According to r²SCAN, Pb₂YbF₆ (P-62m) has an enthalpy of formation of -3.09 eV per atom.
According to r²SCAN, Cu₅Ni₂O₇ (P1) has an enthalpy of formation of -0.84 eV per atom.
According to r²SCAN, BiMg₂VO₆ (Cmcm) has an enthalpy of formation of -2.48 eV per atom.
According to r2SCAN+U+rVV10, BeCrCl₄ (I4/mcm) has an enthalpy of formation of -1.42 eV per atom.